Computed values

| compound | symmetry | system | method | work function φ [eV] |
|---|---|---|---|---|
| (0001) TlZrTe2 surface | P-3m1 | - | r²SCAN | 3.0 |
| (100) Na2SnBi surface | Pbcm | - | r2SCAN+rVV10 | 2.8 |
| Cu2Au | P-3m1 | (01-12) surface | r²SCAN | 4.8 |
| (010) ScNb2O6 surface | P2_1/c | - | r²SCAN | 4.4 |